Calculated properties

(110)-oriented Pb4SnS5 surface [I4/m, tetragonal], slab thickness = 13.1 Å by WC → ionization potential 4.36 eV
RaAg2SnS4 [I222], (010) surface, 14.5 Å film by PBEsol → ionization potential 5.11 eV
Tl2HfSe3 [P2_1/m, monoclinic], sheet, N = 2 layers by vdW-DF3-opt2 → ionization potential 4.08 eV
(11-20)-oriented RuTlF6 surface [R-3m, rhombohedral], slab thickness = 11.6 Å by SCAN+rVV10 → ionization potential 8.45 eV
(010)-oriented Ge2Sb2SeTe4 surface [Cm, monoclinic], slab thickness = 5.9 Å by HSE06 → ionization potential 4.91 eV
Cu2InAlS4 [I-42m], (100) surface, 10.8 Å film by r2SCAN → ionization potential 4.92 eV
LiCl, (110) film, about 12 Å thick, with Ag for the outermost Li by HSE06 → ionization potential 6.73 eV
(100)-oriented CdSnO3 surface [Pnma, orthorhombic], slab thickness = 11.2 Å by HSE06 → ionization potential 7.26 eV